At the derived from HSE06, and from the study of self-trapping (r2SCAN+rVV10, with the carrier's self-interaction removed) level, K3NbS4 (space group Pnma) shows a computed band gap minus the self-trapped hole level depth of 2.53 eV.